First-principles data

We ran r2SCAN on YScSe2O6F2 [Pm] (remark: doubtful) and found that its reciprocal of the direction-averaged inverse hole effective mass is 2.007 mₑ.
We ran r2SCAN on Fr4HgAsP [P21/m] (remark: doubtful) and found that its reciprocal of the direction-averaged inverse hole effective mass is 0.996 mₑ.
We ran TASK on monoclinic Pb4MgS4Se [C2/m] and found that its reciprocal of the direction-averaged inverse hole effective mass is 0.257 mₑ.
When monoclinic Ba4PI5 [C2/m] is calculated with MGGAC (remark: doubtful), the reciprocal of the direction-averaged inverse hole effective mass is 4.385 mₑ.